First-principles data

Q: What does HISS give for a neutral As-on-C antisite (next to 6 Nb) in ZrNbCAs [P-3m1] (32-atom cell)?
A: The DOS within ~0.4 eV of E_F is 0.211 states/eV per atom.

Task: estimate the r2SCAN result for MgHg₂SSe₂ [P1, triclinic].
Answer: VRH shear modulus G 15.29 GPa, VRH Young's modulus 41.79 GPa, Poisson's ratio (Voigt–Reuss–Hill average) 0.367, polycrystalline longitudinal sound velocity 3.403 km s⁻¹, transverse elastic wave velocity in the polycrystal 1.561 km s⁻¹ and Debye temperature from elastic constants 174.2 K

Q: What does PBEsol give for nitrogen incorporated on the sulfur sublattice (next to 1 Cu, 1 Mn and 2 Zr) in CuMnZrS₄ [Imma, orthorhombic] (1 out of 16)?
A: The substitutional energy is 0.6 eV.

Q: What does PET-MAD-S 1.6 (machine-learned potential) give for the (001) manganese surface [Cmcm, orthorhombic] (d_slab = 13.1 Å)?
A: The surface energy per unit area is 3.4 J m-2.

Task: estimate the BEEF-vdW result for a neutral Ru-on-Ca antisite in Ca6RuO8 [I4/mmm] (30-atom cell).
Answer: total spin moment m_s of the cell 4 μB and largest local magnetic moment (spin contribution) 1.331 μB

Task: estimate the r2SCAN result for Ag5Cu2 [R-3m].
Answer: DOS within ~0.2 eV of E_F 0.265 states/eV per atom

Task: estimate the r2SCAN result for a neutral palladium monovacancy in Ca₂Pd₃Ga [R-3m, rhombohedral] (24-atom supercell).
Answer: DOS within ~0.4 eV of E_F 0.399 states/eV per atom

Q: What does r2SCAN give for the (010) YScFe₂CGe₂ surface [Cm, monoclinic] (d_slab = 9.6 Å) (remark: doubtful)?
A: The surface energy per unit area is 1.8 J m-2.

Task: estimate the r2SCAN+rVV10 result for lutetium incorporated on the titanium sublattice in geikielite (magnesium titanate) (1 out of 8).
Answer: total spin moment m_s of the cell 1 μB and largest local magnetic moment (spin contribution) 0.112 μB

Q: What does r2SCAN give for calcium incorporated on the zirconium sublattice in barium zirconate [I4/mcm, tetragonal] (1 out of 8)?
A: The total spin moment m_s of the cell is 1.996 μB and the largest local magnetic moment (spin contribution) is 0.214 μB.

Q: What does PBEsol give for SnSeTe [Pnma]?
A: The V/N is 31 Å^3/atom.

Q: What does PET-OMat-S (machine-learned potential) give for the (100) CaMnRuGe₂ surface [I-4m2, tetragonal] (d_slab = 6.0 Å)?
A: The surface energy per unit area is 1.4 J m-2.

Q: What does optB88-vdW give for a neutral magnesium-on-gallium antisite in Mg₃Y₃PdGa₂ [P31m, trigonal] (27-atom supercell)?
A: The DOS within ~0.4 eV of E_F is 0.746 states/eV per atom.

Task: estimate the r2SCAN result for a neutral arsenic-on-gallium antisite (site 1 of 2) in In₂Ga₂N₃As [Cm, monoclinic] (pure-element reservoirs, 32-atom supercell).
Answer: E_form 3.1 eV

Task: estimate the HSE06 result for phosphorus incorporated on the nitrogen sublattice (site 4 of 4) in Zr₈N₇ [C2/m, monoclinic] (1 out of 14).
Answer: DOS within ~0.4 eV of E_F 0.278 states/eV per atom

Task: estimate the PBEsol+SOC result for copper incorporated on the hafnium sublattice in hafnon (hafnium silicate) (1 out of 8).
Answer: total spin moment m_s of the cell 2.948 μB, largest local magnetic moment (spin contribution) 0.911 μB and maximum magnitude of the site-projected orbital moment 0.104 μB

Q: What does HSE06 give for oxygen incorporated on the nitrogen sublattice in LaIrSiN [P4/nmm, tetragonal] (1 out of 8)?
A: The DOS within ~0.4 eV of E_F is 0.224 states/eV per atom.

Task: estimate the HSE06 result for the (100) surface of BaZnO2 [Pnma] (14.9 Å film).
Answer: theoretical band gap E_g 2.3 eV

Task: estimate the r2SCAN result for Ba₃TaSn₂O₉ [P4/mmm, tetragonal].
Answer: DOS within ~0.4 eV of E_F 0.104 states/eV per atom

Q: What does optB88-vdW give for the (100) SrMgZnGa₂ surface [I-4m2, tetragonal] (d_slab = 8.7 Å)?
A: The E_vac − E_F is 3.1 eV.

Task: estimate the HSE06 result for a neutral tin monovacancy (site 2 of 4) in Y₃Sn₇ [Cmmm, orthorhombic] (30-atom supercell).
Answer: DOS within ~0.4 eV of E_F 0.382 states/eV per atom

Q: What does HSE06 give for the (10-10) surface of Nb6CN2 [P-31m] (9.2 Å film)?
A: The theoretical band gap E_g is 0.0 eV.

Q: What does PBEsol give for a neutral arsenic monovacancy in HfNi₇As₂ [I4/mmm, tetragonal] (50-atom supercell)?
A: The DOS within ~0.4 eV of E_F is 0.480 states/eV per atom.

Q: What does PBEsol give for a neutral calcium monovacancy (site 2 of 2) in Ca₃As₂P [P-62m, hexagonal] (36-atom supercell)?
A: The DOS within ~0.4 eV of E_F is 0.270 states/eV per atom.

Q: What does SevenNet-0 (machine-learned potential) give for a neutral In vacancy (site 5 of 6) in In6AlAs2Sb5 [Cm] (42-atom cell, from the pure elements)?
A: The E_form is 1.8 eV.

Q: What does rVV10 give for a sheet of CdMn2Br6 [P-31m] (1 layer)?
A: The CBM depth below vacuum is 4.5 eV.

Task: estimate the PBEsol result for a (100)-oriented surface of rubidium tetrachlorochromate(II) [I4/mmm, tetragonal] (d_slab = 7.4 Å).
Answer: net magnetization 0.6 μ_B/atom

Q: What does rVV10 give for In₂ZrI₆ [R-3, rhombohedral]?
A: The elastic stiffness constant C33 is 21.91 GPa, the elastic stiffness constant C44 is 8.57 GPa and the Poisson's ratio (Voigt–Reuss–Hill average) is 0.342.

Task: estimate the PBEsol result for Pb substituting for Mg in MgRh2Pt [P4/mmm] (1 in 8).
Answer: substitutional energy 1.6 eV

Task: estimate the r2SCAN result for the (001) Zr₂CuSi₄ surface [Cmcm, orthorhombic] (d_slab = 5.5 Å).
Answer: surface energy per unit area 1.9 J m-2

Measurements on BaO (Fm-3m) find an electron affinity of 1.3 eV.
Task: estimate the vdW-DF2 result for the (10-10) barium oxide surface [P6₃/mmc, hexagonal] (d_slab = 11.7 Å).
Answer: CBM depth below vacuum 2.0 eV

Q: What does r2SCAN give for lead incorporated on the gallium sublattice in rock salt gallium telluride (1 out of 27) (remark: doubtful)?
A: The DOS within ~0.4 eV of E_F is 0.465 states/eV per atom.